Compound & Case & Method & Remark & +1/0 trap level above the valence band edge of amorphous ZrO$_2$ [eV] & E$_c$ − E(+1/0), amorphous ZrO$_2$ [eV] & +1/0 trap level above the valence band edge of amorphous Al$_2$O$_3$ [eV] & E$_c$ − E(+1/0), amorphous Al$_2$O$_3$ [eV] \\
\hline
oxygen interstitial close to the amorphous ZrO$_2$/amorphous Al$_2$O$_3$ interface & 2.6 Å into the amorphous Al2O3 from interface 2, bonded to 2 Al + 1 O at charge +2, bonded to 3 Al at charge -2 & HSE06 & one site in one model; a metastable level; the glass itself may hold the carrier; this method missed its lab check & 0.84 & 4.22 & 0.53 & 4.91 \\